DFT results

When a C atom (in C2H6N; bonded to 3 H and N; C-N 1.48 Å; one of 2 alike) of the adsorbed product of the step Hf(NMe2)3* → Hf(NMe2)2* + NMe2* (earlier: Hf(NMe2)4 dissociates at its bond to NMe2) on clean amorphous InGaZnO₄ (coverage 0.86 per nm²) is calculated with HSE06 ΔSCF on r2SCAN+rVV10 geometries (remark: not checked against measurements; one small patch, and a learned potential made the glass; the product may have lower forms), the core-level C 1s binding-energy shift (relative to C bonded to 3 H and N in gaseous Hf(NMe2)4, a mean over 8 such atoms) is 0.72 eV.
When CuI* → Cu* + I* on Al-terminated θ-CuAl₂(001) with 15.7 Al/nm² preadsorbed (1.46 nm² cell) is calculated with harmonic transition-state theory on optB88-vdW//rev-vdW-DF2 (remark: the same calculation in rev-vdW-DF2 missed its lab check on clean surfaces' barriers; the surface itself rearranges), the log10 of the reaction probability per collision from the gas (300 °C) is 0.0.
When an O atom (bonded to 3 Ga and 1 Zn; to 2 Ga and 1 Zn without the defect; 2.48 Å from the defect) at an O vacancy (charge 0; the missing O was bonded to 2 Ga and 1 Zn; nearest metals Ga at 1.3 Å, Zn at 1.8 Å, Ga at 2.4 Å, Ga at 2.9 Å and Zn at 3.5 Å) in amorphous oxide of Ga and Zn in the atomic ratio 5:1 is calculated with r2SCAN (remark: not checked against measurements; a learned potential made the glass; with the core hole its sign may differ), the initial-state O 1s binding-energy shift (relative to its element's mean in the defect-free film) is 0.03 eV and the initial-state O 1s binding-energy shift (relative to the same atom without the defect) is 0.17 eV.
When Pb on Nb's site in B-Nb2O5 in C2/c (with the pure elements as reservoirs) is calculated with rev-vdW-DF2 with HSE06 band edges (remark: not checked against measurements), the formation energy with Fermi level in mid gap is 7.72 eV and the most stable charge with Fermi level in mid gap is -1 e.